First-principles data

## rhombohedral Sc2O3 (R3m, No. 160), +0.5% uniaxial strain along [1-100]
DFT-PBEsol results
calculated lowest direct bandgap: 3.561 eV
lab value: unstrained Sc2O3 (Ia-3): band gap 6.0 eV (approximate)

## tetragonal SrZnTaO4 (I4mm, No. 107)
DFT-PBEsol results
mass density: 6.826 g/cm³
average nearest-neighbour interatomic distance: 1.997 Å
a: 3.885 Å
length of lattice vector c: 12.83 Å
average nearest-neighbor distance at the 6-coordinate Ta site: 1.999 Å